r²SCAN run on Σ3 (111)[1-10] symmetric tilt grain boundary in rock-salt MgO (remark: from thin grains and few k-points, so it can be tenths of an eV off) finished: topmost occupied level with respect to the bulk VBM = 0.36 eV, E_LUL − E_CBM,bulk = 0.00 eV